DFT results

crystal  symmetry  system  method  mean lattice thermal conductivity in grains of 20 nm at 300 K by the Boltzmann equation in r2SCAN, with one element's mass changed [W/(m K)]
trigonal LuSnSbO₆  P312  temperature: 300, grain: 20, mass of: Sn, mass: 69.7  Boltzmann equation in r2SCAN, with Sn's mass set to 69.7  4.30
rhombohedral Lu₆UO₁₂  -  temperature: 300, grain: 20, mass of: U, mass: 183.8  Boltzmann equation in r2SCAN, with U's mass set to 183.8  2.04